Calculated properties

According to LAK on r2SCAN geometries, a Zn atom (bonded to 3 O and 1 H; to 4 O without the defect; 1.95 Å from the defect) at an O vacancy holding two H (charge 0; as two H on metals; the missing O was bonded to 2 In, 1 Ga and 1 Zn; nearest metals In at 2.0 Å, Ga at 2.3 Å, Zn at 2.6 Å, In at 2.6 Å and Zn at 3.5 Å) in reduced-density amorphous InGaZnO4 (ρ = 4.75 g cm⁻³) (remark: such values missed their lab check; a learned potential made the glass; includes a lasting rearrangement of the glass) has a quadrupole coupling C_Q of ⁶⁷Zn of 34.4 MHz.

At the r2SCAN with semicore states level, a Zn atom (bonded to 4 O at 1.91 to 2.01 Å) (the lower in coupling of 2 such) in amorphous In-Ga-Zn-O (In:Ga:Zn = 5:1:6) (non-defective cell, melt-quench realization 7) (remark: such values missed their lab check; a learned potential made the glass) shows a quadrupole coupling C_Q of ⁶⁷Zn of 19.4 MHz.

At the LAK on r2SCAN geometries level, a Zn atom (bonded to 5 O; 3.85 Å from the defect) at an O vacancy holding one H (charge +1; as H on metal; the missing O was bonded to 1 Ga and 3 Zn; nearest metals Zn at 1.7 Å, Zn at 2.3 Å, Zn at 2.5 Å, Zn at 2.6 Å and Ga at 3.3 Å) in a-GaZnO (Ga:Zn = 1:2) (remark: such values missed their lab check; a learned potential made the glass; includes a lasting rearrangement of the glass) shows a quadrupole coupling C_Q of ⁶⁷Zn of 23.1 MHz.

According to HSE06 on r2SCAN geometries, a Zn atom (bonded to 4 O; 2.88 Å from the defect) at interstitial H (charge +1; as a hydroxyl; nearest metals Zn at 2.3 Å, Zn at 2.4 Å, In at 2.7 Å, Zn at 2.9 Å and In at 2.9 Å) in a-InZnO (In:Zn = 2:1) (remark: such values missed their lab check; a learned potential made the glass) has a quadrupole coupling C_Q of ⁶⁷Zn of -23.0 MHz.

According to r2SCAN meta-GGA, a Zn atom (bonded to 4 O; to 5 O without the defect; 2.15 Å from the defect) at an O vacancy (charge +2; the missing O was bonded to 2 Ga and 2 Zn; nearest metals Ga at 1.8 Å, Ga at 2.0 Å, Zn at 2.1 Å, Zn at 2.6 Å and Zn at 3.4 Å) in a-GaZnO (Ga:Zn = 1:1) (remark: such values missed their lab check; a learned potential made the glass) has a quadrupole coupling C_Q of ⁶⁷Zn of 24.9 MHz and a field-gradient asymmetry η of 0.28.

According to r2SCAN meta-GGA, a Zn atom (bonded to 5 O; to 4 O without the defect; 2.65 Å from the defect) at interstitial H (charge -1; as a hydroxyl; nearest metals Ga at 2.3 Å, Zn at 2.6 Å, Zn at 2.7 Å, Ga at 2.7 Å and Ga at 3.4 Å) in amorphous Ga-Zn oxide (Ga:Zn = 1:5) (remark: such values missed their lab check; a learned potential made the glass; metals trap two of the electrons, and in HSE06 such forms are almost never as stable as charge +1) has a quadrupole coupling C_Q of ⁶⁷Zn of -15.3 MHz and a field-gradient asymmetry η of 0.43.

At the r2SCAN with semicore states level, a Zn atom (bonded to 4 O at 1.93 to 2.08 Å) in a-InZnO (In:Zn = 1:3) (non-defective cell, melt-quench realization 5) (remark: such values missed their lab check; a learned potential made the glass) shows a quadrupole coupling C_Q of ⁶⁷Zn of 34.3 MHz.

At the LAK on r2SCAN geometries level, a Zn atom (bonded to 4 O; to 5 O without the defect; 2.60 Å from the defect) at an O vacancy holding two H (charge 0; as two H on metals; the missing O was bonded to 4 In; nearest metals In at 2.1 Å, In at 2.2 Å, In at 2.5 Å, In at 2.5 Å and Ga at 3.6 Å) in amorphous In-Ga-Zn oxide (In:Ga:Zn = 3:1:2) (remark: such values missed their lab check; a learned potential made the glass) shows a quadrupole coupling C_Q of ⁶⁷Zn of -25.4 MHz.